Calculated properties

crystal, symmetry, case, functional, remark, result
B4C, Cm, "S on C's site, on the 2a site with 6 B neighbours at a mean 1.74 Å", r2SCAN, -, "nearest-neighbour S–B distance, charge state 0 1.79 Å; off-centre displacement of the S atom at charge 0 0.63 Å; nearest-neighbour S–B distance, charge state -1 1.77 Å; off-centre displacement of the S atom at charge -1 0.75 Å; nearest-neighbour S–B distance, charge state -2 1.77 Å; off-centre displacement of the S atom at charge -2 0.85 Å"
Al7BN8, Cm, "S(N) center, ordered alloy, 2a site coordinated by 1 B and 3 Al at an average distance of 1.83 Å", DD-RSH-CAM, this charge state isn't settled, "nearest-neighbour S–B distance, charge state +1 2.02 Å; off-centre displacement of the S atom at charge +1 0.05 Å; nearest-neighbour S–B distance, charge state -1 1.98 Å; off-centre displacement of the S atom at charge -1 0.02 Å"
zinc-blende boron nitride, -, S(N) center, DD-RSH-CAM, -, "nearest-neighbour S–B distance, charge state +1 1.78 Å; off-centre displacement of the S atom at charge +1 0.00 Å"